Calculated properties

## FeMn5 (space group P-6m2)
DFT (r2SCAN) results
remark: doubtful: it includes the strain energy of another functional's geometry
enthalpy of mixing ΔH_mix with respect to pure P6/mmm iron and P6/mmm manganese: 38.04 meV per atom